K2TlUBr6 in C2/m; r²SCAN+U; heat of formation: -1.70 eV atom⁻¹
KTlSeO3 in P-3m1; r²SCAN shifted to the HSE06 gap; long-wavelength limit of the optical refractive index n_∞: 1.89; optical dielectric constant: 3.56; index of refraction at 589 nm: 1.94; Δn(λ → ∞): 0.019; optical anisotropy Δn (589 nm): 0.009; ν_d: 25
K2PrCl5 in Pnma; HSE06 (remark: 4f levels left out); computed energy band gap: 6.07 eV
CaPtGaAl2 in I4mm, no. 107; r²SCAN; DOS at the Fermi level: 0.37 per eV per atom
AuAsF6 in F-43m; r²SCAN; E(VB) − E(VB−1): 0.00 eV
Mn5TiO12 in C2/m, no. 12; r²SCAN+U+rVV10; b-axis hole mass m_h,b: 3.6 m_e; m_h* along a: 3.6 m_e; m_h* (⊥ ab plane): 6.5 m_e
Ba2Cu2Ga in R-3m, no. 166; r²SCAN+rVV10; absorptive part of the interband relative permittivity at 3 eV: 5.9; absorptive part of the interband relative permittivity at 5 eV: 3.7
Cu8Ge2As in Immm; r²SCAN; absorptive part of the interband relative permittivity at 0.5 eV: 71; absorptive part of the interband relative permittivity at 0.75 eV: 46; absorptive part of the interband relative permittivity at 1 eV: 24; absorptive part of the interband relative permittivity at 1.25 eV: 16; absorptive part of the interband relative permittivity at 1.5 eV: 11; absorptive part of the interband relative permittivity at 2 eV: 8.9